Computed values

With RPBE on r2SCAN+rVV10 geometries, we obtain for lone molybdenum atom on a free-standing one-layer 1T-SnS₂ membrane with one missing S atom in the top face (remark: the same calculation in r2SCAN+rVV10 missed its lab check; may not be converged; the highest hop lies on one face, not in the crossing) an energy at the penetration transition state, referenced to the free atom of -2.83 eV and a ΔETS for passing through the sheet (ref. adatom on pristine sheet) of 0.83 eV.
Calculations on an individual S atom on a suspended, defect-free hexagonal bilayer SiO₂ membrane with HSE06-D3(BJ) on r2SCAN+rVV10 geometries (remark: r2SCAN+rVV10 missed the one such barrier measured; partly strain, at r2SCAN+rVV10's lattice constant) yield an ETS for permeation (relative to the free atom) of 0.58 eV.
Calculations on one Ti atom on free-standing pristine monolayer 1H-MoS₂, at 6% biaxial tension with r2SCAN+rVV10 (remark: this method missed its lab check; may not be converged; the highest hop lies on one face, not in the crossing) yield an energy at the penetration transition state, referenced to the free atom of -2.88 eV and an ETS for penetration vs. bulk Ti of 2.00 eV.
Calculations on one Ca atom on a free-standing trigonal-prismatic (1H) TaS₂ monolayer lacking one S atom in the upper face and the S atom directly beneath it with rev-vdW-DF2 (remark: the same calculation in r2SCAN+rVV10 missed its lab check) yield an energy at the penetration transition state, referenced to the free atom of -1.24 eV, an ETS for penetration vs. bulk Ca of 0.63 eV and a ΔETS for passing through the sheet (ref. adatom on pristine sheet) of 3.57 eV.